First-principles data

DFT (r2SCAN) gives Na substituting for Hf in HfTi4N5 [R-3m] (1 in 4) a lattice constant a of 3.036 Å, a lattice constant c of 37.13 Å, a mean distance from the doped site to its 6 nearest neighbours of 2.260 Å and a change in volume per atom of -0.519 %.